formula; space group; case; measured; functional; remark; result
Ag6Cu; R-3; -; -; r2SCAN+rVV10; -; mean atomic volume 16.2 Å³ per atom
LiTcO4; Cmcm; -; -; DFT-HSE06; -; "theoretical lowest direct band-gap energy E_dir 4.801 eV; median of the energy distribution of optical transitions 8.508 eV"
WMgSe4; P2/c; -; -; PET-OMAD-S (machine-learned potential); -; lowest zone-centre optic mode frequency (negative when imaginary) 34.02 cm⁻¹
Pt2TiS5Se; Cm; uniaxially strained by +1.5% along [100], zero transverse strain; -; GLLB-SC; -; theoretical energy gap 1.10 eV
Be3Zn3Se5Te; P3m1; -; -; SevenNet-0 (machine-learned potential); without LO-TO splitting; top zone-centre optical mode 510 cm⁻¹
SiGe; P-6m2; +0.75% biaxial strain parallel to (10-10); Si0.5Ge0.5 (alloy, amorphous): optical gap = 1.43 eV (film, hydrogenated a-Si,Ge:H, about 50 at.% Ge, magnetron sputtered, Tauc plot); DFT-HSE06; -; theoretical energy gap 1.03 eV
C38H40Cl6N6O2S2; P-1; at 1 GPa; -; rVV10; doubtful; change in cell volume -6.072 %
CaTiH4; R-3m; on the lattice of SrTiH4; -; DFT-r2SCAN; -; "single-crystal elastic constant C33 120.0 GPa; single-crystal elastic constant C44 50.30 GPa; Poisson's ratio (Voigt–Reuss–Hill average) 0.156; longitudinal acoustic velocity (polycrystalline average) 6.697 km s⁻¹; transverse wave speed cT in a polycrystalline solid 4.276 km s⁻¹; Debye temperature from elastic constants 635.1 K"
In2Rh4HfSi; P4/mmm; -2% biaxial strain parallel to (001); -; rVV10; -; DOS near EF (about ±0.2 eV) 0.436 states/eV per atom
AgPd2Ba2; C2/c; -; -; DFT-r2SCAN; -; Debye temperature from elastic constants 168.4 K
In2Ga2SSe3; Pm; -; -; PET-OMAD-S+D3(BJ) (machine-learned potential); without LO-TO splitting; top zone-centre optical mode 301 cm⁻¹
AlAg6Co; P4/mmm; +0.75% biaxial strain parallel to (001); -; TM; -; "DOS near EF (about ±0.4 eV) 0.392 states/eV per atom; largest local spin magnetic moment μ_spin 1.841 Bohr magnetons"
C6H4Br2O2Se; Pc; pressure: 2 GPa; -; r2SCAN+D3(BJ); without LO-TO splitting; top zone-centre optical mode 3168 cm⁻¹
PbMg7S6Se2; P3m1; -; -; r2SCANh; -; theoretical lowest direct band-gap energy E_dir 2.557 eV
Mo2W2SeTe7; P3m1; uniaxial strain ∥ [1-100]: -1%; -; GW (G₀W₀@r2SCAN); -; theoretical energy gap 0.89 eV
Lu2SeO5; Aem2; -; -; r2SCAN+D3(BJ); -; theoretical lowest direct band-gap energy E_dir 3.378 eV